First-principles data

BaAgZn₂ (R3̄m, No. 166) by HSE06 hybrid DFT => DOS within ~0.2 eV of EF 0.519 states/eV per atom, mean magnitude of the group velocity on the Fermi surface 6.226 10⁵ m/s
(010)-oriented Ag₅F₆ surface (C2/m, No. 12), 14.6 Å slab by r2SCAN meta-GGA => DOS within ~0.2 eV of EF 0.509 states/eV per atom
MoRu₃Ni₂ (Amm2, No. 38) by r2SCAN meta-GGA => DOS within ~0.2 eV of EF 0.982 states/eV per atom
La₃Ga₂Ge₄ (C2/m, No. 12) by HSE06 hybrid DFT => DOS within ~0.2 eV of EF 0.349 states/eV per atom
(112̄0)-oriented Nb₄AlC₂P surface (P6̄m2, No. 187), 4.8 Å slab by DFT-LDA => DOS within ~0.2 eV of EF 0.659 states/eV per atom
(0001)-oriented Ti₂V₄W₃ surface (P3̄m1, No. 164), 8.0 Å slab by HSE06 hybrid DFT => DOS within ~0.2 eV of EF 0.742 states/eV per atom
Sr₂RhCuO₆, (100) film, ~10 Å thick by DFT-LDA => DOS within ~0.2 eV of EF 0.567 states/eV per atom, degree of spin polarisation around EF -14.07 %, max. atomic spin moment ms 0.884 μ_B
WTiO₄, (110) film, approximately 7 Å in thickness, {100}-oriented with respect to the parent tetragonal axes by r2SCAN meta-GGA => DOS within ~0.2 eV of EF 0.309 states/eV per atom
(110)-oriented ZrIr₂Zn surface (Fm3̄m, No. 225), 4.4 Å slab by r2SCAN+SOC => DOS within ~0.2 eV of EF 0.568 states/eV per atom
Nb₄W₂Mo₃ (P3̄m1, No. 164) by HSE06 hybrid DFT => DOS within ~0.2 eV of EF 0.456 states/eV per atom
Cr3CN (Cmcm) by v2-sregTM => DOS within ~0.2 eV of EF 0.942 states/eV per atom
(001)-oriented Mg₆Ga₅Al surface (Immm, No. 71), 19.2 Å slab by r2SCAN+D3(BJ)+SOC (remark: doubtful) => DOS within ~0.2 eV of EF 0.360 states/eV per atom
Hf3Zr6N (Cmc21), (010) surface, 8.4 Å film by HSE06 hybrid DFT => DOS within ~0.2 eV of EF 0.667 states/eV per atom
MgMnAu2, (110) film, about 9 Å thick by HSE06 hybrid DFT => DOS within ~0.2 eV of EF 0.355 states/eV per atom, degree of spin polarisation around EF -11.01 %, max. atomic spin moment ms 4.568 μ_B
(0001)-oriented Pt₂Te surface (P6₃/mmc, No. 194), 13.0 Å slab by HISS => DOS within ~0.2 eV of EF 0.235 states/eV per atom
Nb₅V (C2/m, No. 12) by OFR2 => DOS within ~0.2 eV of EF 1.572 states/eV per atom
(110)-oriented TiAu₂Cu surface (P4/mmm, No. 123), 6.3 Å slab by r2SCAN meta-GGA => DOS within ~0.2 eV of EF 0.507 states/eV per atom, degree of spin polarisation around EF 24.92 %, max. atomic spin moment ms 0.989 μ_B
(001)-oriented VPd surface (P4/nmm, No. 129), 11.9 Å slab by GGA-PBEsol (remark: doubtful) => DOS within ~0.2 eV of EF 1.255 states/eV per atom
(001)-oriented potassium hexabromoosmate surface (C2/m, No. 12), 17.8 Å slab by vdW-DF-C09 => DOS within ~0.2 eV of EF 0.649 states/eV per atom, degree of spin polarisation around EF -99.32 %, max. atomic spin moment ms 1.311 μ_B
Co2PtNi4 (Imm2), (100) surface, 5.1 Å film by WC => DOS within ~0.2 eV of EF 1.483 states/eV per atom, degree of spin polarisation around EF -77.88 %, max. atomic spin moment ms 2.040 μ_B
(010)-oriented Hf₃Ti₂In surface (Cmmm, No. 65), 19.8 Å slab by r2SCAN+SOC => DOS within ~0.2 eV of EF 1.379 states/eV per atom
(110)-oriented Au₂Ag₈In surface (C2/m, No. 12), 7.9 Å slab by r2SCAN+rVV10+SOC (remark: doubtful) => DOS within ~0.2 eV of EF 0.334 states/eV per atom
(110)-oriented Nb₂WCrC₂ surface (P4mm, No. 99), 4.4 Å slab by BLYP (remark: doubtful) => DOS within ~0.2 eV of EF 0.688 states/eV per atom
(110)-oriented Y₄Ag₃Zn surface (P4/mmm, No. 123), 12.6 Å slab by GGA-PBEsol => DOS within ~0.2 eV of EF 0.894 states/eV per atom
CaPd4In2, (100) film, about 12 Å thick (on the ordered crystal's own axes), with Sr for the outermost Ca by GGA-PBEsol => DOS within ~0.2 eV of EF 0.396 states/eV per atom
ScFeSi, (100) film, ~10 Å thick, indexed on the ordered crystal's axes, outermost Fe replaced by Mn by GGA-PBEsol => DOS within ~0.2 eV of EF 0.793 states/eV per atom, degree of spin polarisation around EF -18.97 %, max. atomic spin moment ms 2.829 μ_B
(100)-oriented YbCr₂Si₂ surface (I4/mmm, No. 139), 3.7 Å slab by mBEEF => DOS within ~0.2 eV of EF 0.628 states/eV per atom, degree of spin polarisation around EF -13.12 %
CoPt5Ni4 (P4/mmm), (110) surface, 3.8 Å film by r2SCAN meta-GGA => DOS within ~0.2 eV of EF 0.998 states/eV per atom, degree of spin polarisation around EF -67.16 %, max. atomic spin moment ms 2.333 μ_B
(101̄0)-oriented Ta₄Nb₅ surface (P3̄m1, No. 164), 12.0 Å slab by GGA-PBEsol => DOS within ~0.2 eV of EF 1.308 states/eV per atom
Ni₂AuIn₄, (10-11) film, ~7 Å thick, indexed on the ordered crystal's axes, outermost In replaced by Ag by r2SCAN meta-GGA => DOS within ~0.2 eV of EF 0.528 states/eV per atom
ScPt, (110) film, ca. 14 Å thick, outermost platinum exchanged for palladium by r2SCAN meta-GGA => DOS within ~0.2 eV of EF 0.562 states/eV per atom
(0001)-oriented Sc₂Pd₂Sn surface (R3̄m, No. 166), 9.8 Å slab by r2SCAN meta-GGA => DOS within ~0.2 eV of EF 0.726 states/eV per atom